- Ba6PdAg2Au (space group P21/c): r2SCAN first-neighbor distance r(Ba–Pd) 3.12 Å, first-neighbor distance r(Ba–Au) 3.22 Å, first-neighbor distance r(Ba–Ag) 3.45 Å